DFT results

Calculations on the band of the O-H stretch of OH bonded to Ga (2 modes per cell) at the reacting site after the step O-H* + MoO2Cl2 → O-MoO2Cl* + HCl on GaAs(110) surface with each top-layer Ga capped by one OH and each top-layer As by one H (1.4 nm² cell) with r2SCAN+rVV10 (remark: the product may have lower forms) yield a lower end of the band's harmonic frequency range of 3768 cm⁻¹, a position of the band's highest-lying mode in the harmonic approximation of 3793 cm⁻¹, a harmonic vibrational wavenumber for light polarised along the surface normal of 3779 cm⁻¹ and an IR frequency in the harmonic approximation, with the E-field along the surface of 3790 cm⁻¹.
With r2SCAN+rVV10, we obtain for a neutral Se atom on As's site in clean GaAs(111)B(2×2) slab (1.66 nm² cell) (remark: this method missed its lab check; the dopant has lost some of that site's bonds) a segregation energy from layer 5 to the adatom position, negative if favorable of -0.12 eV.
Calculations on the band of the antisymmetric C-H stretch of CH3 bonded to N (the lower in wavenumber of 2 such; 6 modes per cell) at the reacting site after the step C-H* + Hf(NMe2)4 → C-Hf(NMe2)3* + HNMe2 on diamond(111), with one H on each top C atom (0.9 nm² cell) with rev-vdW-DF2 (remark: the product may have lower forms) yield an intensity-weighted ⟨ν̃_harm⟩ of 2880 cm⁻¹.
Calculations on anatase TiO2 with 3 V for Ti and 1 Li for Ti in 16 formula units (lowest arrangement found, stress-free) with DFT-LDA (remark: the same calculation in r2SCAN+rVV10 missed its lab check; these methods wrongly put other TiO2 phases below rutile) yield a relative phase energy E − E(rutile) of -28.5 meV per formula unit.
With RPBE//rev-vdW-DF2, we obtain for the reaction AlH(CH3)2* → Al(CH3)2* + H* on Al/Ni-terminated NiAl(110) precovered with 3.0 Me-amd per nm² (1.64 nm² cell, Me-amd: N,N'-dimethylacetamidinate) (remark: the clean surface's cell may differ in width; the top lies below the separated reactants or products) a coverage-induced shift of the transition-state energy from its clean-surface value, both relative to the gas phase of 2.47 eV.
Calculations on an O atom (bonded to 3 In; 2.88 Å from the defect) at interstitial H (charge +1; as a hydroxyl; nearest metals Zn at 2.4 Å, In at 2.7 Å, In at 2.8 Å, In at 3.0 Å and In at 3.5 Å) in amorphous In-Zn oxide (In:Zn = 5:1) with HSE06 on r2SCAN geometries (remark: such values missed their lab check; a learned potential made the glass; the sign means little, as η is near 1) yield an oxygen-17 quadrupolar coupling C_Q of 5.52 MHz.
With r2SCAN on HSE06 geometries, we obtain for Zr on Hf's site next to interstitial H in monoclinic HfO2 (space group P21/c) (charge 0, spin 1/2, about C1 symmetry, nucleus: O with 3 Hf at 2.13 to 2.21 Å and 1 Zr at 2.21 Å, 2.21 Å from the atom with the most spin) (remark: this charge is never the stable one) a ¹⁷O NQCC of -0.86 MHz and an integrated spin magnetization in the atom's Voronoi volume of 0.037 electrons.
Calculations on the reaction SiH(CH3)3* → Si(CH3)3* + H* on Ru(0001) precovered with 5.9 CH3 per nm² (1.02 nm² cell) with harmonic transition-state theory on RPBE//rev-vdW-DF2 (remark: an adsorbed state may be short-lived; may be too fast, as any rise to the separated fragments isn't counted; the reactant is unbound in this method, so this means little) yield a log10(k1/s⁻¹), forward step, T = 200 °C of 3.2, a log10(k1/s⁻¹), forward step, T = 300 °C of 4.6 and a log10(k1/s⁻¹), forward step, T = 400 °C of 5.6.